With r2SCAN meta-GGA, we obtain for a random alloy of GaAlO3 [R-3c] a ΔH_f of -2.7 eV atom⁻¹.